First-principles data

Q: What does ωB97M-V//PBE0-D3(BJ) give for the gas-phase reaction IrF4 → IrF3 + F (remark: not checked against measurements)?
A: The reaction enthalpy at 298 K is 372.7 kJ mol⁻¹.

Q: What does ωB97M-V//PBE0-D3(BJ) give for the gas-phase reaction TeH(iPr) → TeH2 + propene (remark: not checked against measurements)?
A: The reaction enthalpy at 298 K is 84.1 kJ mol⁻¹, the ΔG_rxn at 298 K and 1 bar is 39 kJ mol⁻¹, the ΔG_rxn at 500 K and 1 bar is 9 kJ mol⁻¹ and the ΔG_rxn at 700 K and 1 bar is -21 kJ mol⁻¹.

Q: What does r2SCAN-D4//PBE0-D3(BJ) give for the gas-phase reaction LaEt3 + NH3 → LaEt2(NH2) + C2H6 (remark: not checked against measurements)?
A: The reaction enthalpy at 298 K is -107.9 kJ mol⁻¹.

Q: What does PW6B95-D3(BJ)//ωB97X-D3(BJ) (ωB97X-V for some structures) give for the gas-phase reaction Ru(C2H5)Cp(CO)2 + Si(OH)4 → Ru(OSi(OH)3)(C2H5)(CO)2 + CpH (second reactant: a molecular model of a silanol, in a model with no Si-H; surface modeled: silica) (remark: not checked against measurements; the new group bends back onto the metal, which a surface may not allow)?
A: The enthalpy of reaction at 298 K is 126.9 kJ mol⁻¹.

Task: estimate the r2SCAN+rVV10//PBE0-D3(BJ) result for the gas-phase reaction CH3CHNC(CH3)NC(CH2)CH3 → CH3CHNC(CH3)NH + CH2CCH2 (remark: not checked against measurements).
Answer: reaction enthalpy at 298 K 142.9 kJ mol⁻¹

Q: What does ωB97M(2)//PBE0-D3(BJ) give for the gas-phase reaction Se(OiPr)2 → SeH(OiPr) + Me2CO (remark: not checked against measurements)?
A: The reaction enthalpy at 298 K is 11.4 kJ mol⁻¹.

Task: estimate the ωB97M(2)//PBE0-D3(BJ) result for the gas-phase reaction P(vinyl)3 → PH(vinyl)2 + C2H2 (remark: not checked against measurements).
Answer: reaction enthalpy at 298 K 162.3 kJ mol⁻¹

Q: What does PBE0-D3(BJ)//ωB97X-D3(BJ) give for the gas-phase reaction of RhCl(CO) with SiH2Cl2 giving the oxidative-addition product RhH(SiHCl2)Cl(CO) (remark: the same calculation in ωB97M-V missed its lab check on transition metals' reaction enthalpies)?
A: The enthalpy of reaction at 298 K is -188.3 kJ mol⁻¹.

Q: What does CCSD(T)//PBE0-D3(BJ) give for the gas-phase reaction SiMe(NMe2)3 → SiHMe(NMe2)2 + MeN=CH2 (remark: not checked against measurements)?
A: The reaction enthalpy at 298 K is 159.7 kJ mol⁻¹.

Task: estimate the r2SCAN-D4//ωB97X-D3(BJ) result for the gas-phase reaction MoCl5 + Si(OH)(CH3)(OSiH3)2 → Mo(OSi(CH3)(OSiH3)2)Cl4 + HCl (second reactant: a molecular model of a silanol beside a methyl; surface modeled: a low-k organosilicate) (remark: not checked against measurements).
Answer: enthalpy of reaction at 298 K -46.3 kJ mol⁻¹

Task: estimate the RPBE//PBE0-D3(BJ) result for the gas-phase reaction NbI5 → NbI4 + I (remark: not checked against measurements).
Answer: reaction enthalpy at 298 K 120.4 kJ mol⁻¹

Q: What does CCSD(T)//PBE0-D3(BJ) give for the gas-phase reaction BF3 + H2O → BF2(OH) + HF?
A: The reaction enthalpy at 298 K is 10.0 kJ mol⁻¹.

Task: estimate the ωB97M(2)//PBE0-D3(BJ) result for the gas-phase reaction NiHI → Ni + HI (remark: not checked against measurements; spin-orbit coupling is treated only roughly; a ground state's spin is unsure).
Answer: reaction enthalpy at 298 K 205.8 kJ mol⁻¹

Task: estimate the ωB97M-V//PBE0-D3(BJ) result for the gas-phase reaction Hf(N(CH3)2)3Cp → Hf(CH3NCH2)(N(CH3)2)Cp + HN(CH3)2 (remark: not checked against measurements).
Answer: reaction enthalpy at 298 K 218.2 kJ mol⁻¹

Q: What does ωB97M-V//PBE0-D3(BJ) give for the gas-phase reaction InBr3 + H2O → InBr2(OH) + HBr (remark: not checked against measurements)?
A: The reaction enthalpy at 298 K is 97.9 kJ mol⁻¹, the ΔG_rxn at 298 K and 1 bar is 94 kJ mol⁻¹, the ΔG_rxn at 500 K and 1 bar is 90 kJ mol⁻¹ and the ΔG_rxn at 700 K and 1 bar is 85 kJ mol⁻¹.

Task: estimate the PW6B95-D3(BJ)//ωB97X-D3(BJ) result for the gas-phase silylation Cu(P(CH3)3)(acac) + SiH4 → Cu(P(CH3)3)(SiH3) + Hacac (Hacac: acetylacetone (enol), acac: acetylacetonate) (remark: not checked against measurements).
Answer: enthalpy of reaction at 298 K 80.3 kJ mol⁻¹